Computed values

[LAK on r²SCAN geometries] low-density a-InGaZnO4 model with ρ = 5.53 g·cm⁻³, O atom (bonded to 2 In and 1 Zn; 3.86 Å from the defect) at an O vacancy holding two H (charge 0; as two H on metals; the missing O was bonded to 4 In; nearest metals In at 2.1 Å, In at 2.3 Å, In at 2.3 Å, In at 2.5 Å and Zn at 3.5 Å) (remark: such values missed their lab check; a learned potential made the glass; the structure isn't a minimum in HSE06): ¹⁷O C_Q = 4.73 MHz
[harmonic transition-state theory on rev-vdW-DF2] the reaction CF3C(O)CC(O)CF2O* → CF2C(O)CC(CF3)O* + O* on Cu(111) (remark: this method missed its lab check on barriers): 200 °C forward rate constant, log10(k/s⁻¹) = -1.8, 300 °C forward rate constant, log10(k/s⁻¹) = 0.8, 400 °C forward rate constant, log10(k/s⁻¹) = 2.7, 300 °C reverse rate constant per site at unit coverages, log10(k/s⁻¹) = 10.4
[r²SCAN on r²SCAN+rVV10 geometries] surface-hydroxylated m-HfO2(-111) (2.3 OH_t and 2.3 OH_br per nm²), surface Hf atom (bonded to 6 O, and to N of the adsorbate; 1.7 Å below the adsorbate-free surface's top heavy atom) beside the adsorbed product of the step O-Hf(NEtMe)3* + H2O → O-Hf(NEtMe)2(OH)* + HNEtMe (earlier: Hf(NEtMe)4 binds at O-H and loses NEtMe as HNEtMe), coverage 0.76 per nm² (remark: the product may have lower forms): ground-state Bader charge of Hf = 2.65 e, atoms-in-molecules (AIM) charge on Hf with the core vacancy present and its charge counted = 2.77 e
[rev-vdW-DF2 on r²SCAN+rVV10 geometries] amorphous SiO2 network, one Cl2 molecule (remark: not checked against measurements; a learned potential made the glass): E_sol (most stable site, vs. free gas, < 0 if bound, median of 5 cells) = -0.56 eV
[r²SCAN molecular dynamics] Si(100)(2×1) with OH–Si–Si–H dimers all oriented the same way in the row, after Cl replaces 3.4 OH/nm², recoil ejection of SiCl from the surface, kick along the outward normal to the group SiCl as a whole, which has 3 Si-Si bonds to the surface and whose Si lies 1.95 Å below the highest atom, 1.18 nm² cell at 0 K, one trajectory after a recoil of 10.19 eV: backward pull on the SiCl unit 9.44 fs into the trajectory = 3.52 eV/Å, backward pull on the SiCl unit 19.54 fs into the trajectory = 4.86 eV/Å, backward pull on the SiCl unit 32.53 fs into the trajectory = 3.84 eV/Å, backward pull on the SiCl unit 47.57 fs into the trajectory = 1.94 eV/Å, backward pull on the SiCl unit 65.17 fs into the trajectory = 1.70 eV/Å, backward pull on the SiCl unit 84.97 fs into the trajectory = 1.24 eV/Å
[ωB97M-V/C-PCM//B3LYP-D4] reaction NH3 + Sn(OH)2(CH3)(OSn(OH)2(CH3)) → Sn(OH)2(CH3)(NH2) + Sn(OH)3(CH3) in aqueous solution, undissociated molecules at 1 mol/L in pure water, no explicit solvent (remark: checked against only a few measurements): free energy of reaction ΔG_r (T = 25 °C) = 25.6 kJ mol⁻¹
[r²SCAN+rVV10] Al-doped polar orthorhombic (Pca2_1) ZrO2 with Al on 6.25% of cation sites, compensating vacancies on 1.56% and uncompensated vacancies on 1.56% of the O sites, stress-free, one quasi-random Zr30Al2O62 cell, single domain, axis 1 the long one and 3 along the polarization as counted from fluorite (remark: not checked against measurements): elastic stiffness coefficient c11 (Voigt notation) = 314 GPa, elastic stiffness coefficient c22 (Voigt notation) = 374 GPa, elastic stiffness coefficient c33 (Voigt notation) = 369 GPa, elastic stiffness coefficient c23 (Voigt notation) = 124 GPa, elastic stiffness coefficient c13 (Voigt notation) = 92 GPa, elastic stiffness coefficient c12 (Voigt notation) = 126 GPa
[a mean-field microkinetic model on RPBE//rev-vdW-DF2 (worse than guessing on published processes)] Mo growth on Mo(321) by thermal ALD, half-cycle A: MoOCl4, half-cycle B: NH3, doses: 10 Pa for 2 s then 100 Pa for 10 s, with 5 s purges (remark: this model missed its lab check; every site acts as a step edge in the model; saturation is unsure, as dense layers rebuild the surface; no growth of Mo, with solid MoCl2 favoured; that may be false, as this functional puts deposition too far uphill; not yet steady): net growth per cycle (GPC) of Mo at 100 °C = 0.00 atoms/nm²
[rev-vdW-DF2] conversion of the ring substituent C(CH)(CH2) to C(C)(CH2) in adsorbed cyclo[C(C(CH)(CH2))CH(O)CHC(C)CHCH] by O*, with formation of OH*, on Ru(0001): breaking C-H bond distance at the TS = 1.47 angstrom, forming H-O bond distance at the TS = 1.24 angstrom, imaginary frequency of the transition state (magnitude, rigid slab) = 1597 cm^-1, net atomic Bader charges summed over the adsorbate in the transition state = -2.37 e, change in forward activation energy on including zero-point energy = -0.13 eV
[r²SCAN+rVV10] parallel bilayer of H-MoTe2 with its upper layer shifted 5/12 of the cell's long diagonal from AbA AbA stacking, sites lettered from the bottom, anions in capitals, AbA BcB is at 1/3 (remark: not checked against measurements): total energy minus that of the AbA BcB stacking sequence = 10.49 meV per unit cell, interlayer distance between facing atomic planes = 3.645 angstrom, out-of-plane potential difference (top minus bottom, in vacuum) = -33.2 mV
[rev-vdW-DF2 on r²SCAN+rVV10 geometries] a-SiCN:H (39 at.% H, Si36N22C28H54), reaction Si-C + HCl → Si-Cl + H-C of one molecule with one Si-C bond, mean over 3 typical bonds (remark: the same calculation in r2SCAN+rVV10 missed its lab check on reaction energies; the glass is a bond-switching model; many such bonds gave no path): reaction energy relative to the gas-phase molecule and the pristine glass (negative = exothermic) = 0.39 eV
[r²SCAN+rVV10] NH3 on NH-terminated TiN(111), with 1 ML NH in the next-layer N sites, coverage 1.08 per nm², intact (remark: not checked against measurements; an idealized termination): binding energy to the surface (negative if bound) = -0.23 eV
[r²SCAN+rVV10] amorphous Al2O3 with 7.2 F per nm², etch step HF(g) → F (on 1 Al) + H (on 1 O) (HF splitting its H-F bond, starting over Al and O), 1.11 nm² cell (remark: one patch of a glass that a learned potential made; the product has a lower form; the surface is metastable, as it has a lower form): μ_⊥(products adsorbed) − μ_⊥(initial surface) per cell, positive toward the vacuum = -0.14 e Å
[GGA-PBEsol] L12 VRh3, r2SCAN structure: ρ₀λ figure of merit in the constant-mean-free-path approximation = 9.14 ×10⁻¹⁶ Ω m²
[LAK on r²SCAN geometries] amorphous indium gallium oxide with an atomic In:Ga ratio of 1:2, Ga atom (bonded to 5 O at 1.82 to 2.29 Å), defect-free, quenched sample 1 (remark: such values missed their lab check; a learned potential made the glass): C_Q(⁷¹Ga) = 14.5 MHz
[HSE06 hybrid DFT] rhombohedral aluminium trifluoride, molybdenum-on-aluminum substitution (Mo_Al): ZPL of the conduction-band-to-defect transition (initial charge state +1) = 6.04 eV, E_rel (e⁻ capture at q = +1) = 1.52 eV, ⟨ħω⟩ (e⁻ capture, initial q = +1) = 88 meV, lower bound to the Huang-Rhys S factor for electron capture at a centre in charge state +1 = 17.3, configuration-coordinate crossing-point barrier for electron capture by the +1 charge state = 3.36 eV, photoluminescence peak energy for radiative recombination of a conduction-band electron with the defect in charge state +1 = 4.52 eV
[r²SCAN+rVV10] amorphous SiOCN with 11% H (modelled as Si40O40N18C10H14), one N2 molecule, at one cell's bottleneck, in a ring of 9 Si, 2 C, 4 N and 3 O atoms, centred 1.93 Å from the nearest atom of the undisturbed glass, closest contact N to H 2.42 Å, at the transition state (remark: the glass is a bond-switching model; for the intact gas, which may also react with the glass): highest harmonic vibrational wavenumber of the guest in the rigid glass = 2450 cm^-1, ω_harm of the guest (2nd highest mode, fixed host) = 290 cm^-1, 3rd highest harmonic frequency of the guest (host atoms fixed) = 270 cm^-1, rigid-host harmonic frequency ω of guest mode 4 (in descending order of frequency) = 200 cm^-1, rigid-host harmonic frequency ω of guest mode 5 (in descending order of frequency) = 160 cm^-1
[r2SCAN meta-GGA] InAs (F-43m) with Be on 1.56% of the In sites (2.8×10²⁰ cm⁻³), periodic array of neutral dopants, at the undoped r2SCAN+rVV10 lattice (remark: not checked against measurements): mean stress-free linear lattice strain = -0.252 %, Δa/a per unit doping concentration = -9.07 Å3, computed lattice-strain component of ΔE_g upon doping = 0.042 eV